Computed values

At the r2SCAN level, orthorhombic indium orthotantalate (InTaO4) (Cmmm) (+2% uniaxial strain along [100]) shows a strain energy Es of 6.337 meV per atom and a σ (uniaxial, tension positive) of 8.474 GPa.